Within HSE06+D3(BJ), Mo3WSeS7 (Cm, no. 8) (remark: doubtful: it includes the strain energy of another functional's geometry) is found to have an energy relative to the composition-weighted average of Mo3WS8 and Mo3WSe8 in their Imm2 forms of -0.391 meV atom⁻¹.
Within HISS+SOC, Mo3WSe6S2 (Cm) (remark: doubtful: it includes the strain energy of another functional's geometry) is found to have an energy relative to the composition-weighted average of Mo3WS8 and Mo3WSe8 in their Imm2 forms of 1.592 meV atom⁻¹.